DFT results

Si dangling bond backed by O_2Ge in the interface region of SiO2 on the Ge(001) substrate, 1.1 Å deep in amorphous SiO2 measured from interface 2, Fermi level at the VBM of Ge, H2 molecules as reservoir by HISS (remark: one site in one model; a nearby site is lower; a lower state of another sort isn't counted; not checked against measurements) → formation energy starting from the H-saturated site, charge state q = 0 1.61 eV
threefold-coordinated N with a dangling bond (bonded to three Ga) near the Si3N4/GaN(1-100) interface, E_F at the VBM of GaN, vs. H2 molecules, 0.8 Å into the GaN from interface 1 by HISS (remark: one site in one model; not checked against measurements) → formation energy starting from the H-saturated site, charge state q = +1 1.30 eV, formation energy starting from the H-saturated site, charge state q = -1 4.60 eV